When a neutral Nb antisite on the W site in Mo6NbW in No. 123 (32-atom cell, from the pure elements) is calculated with OFR2 (remark: doubtful: it includes the strain energy of another functional's geometry), the formation energy is -0.39 eV.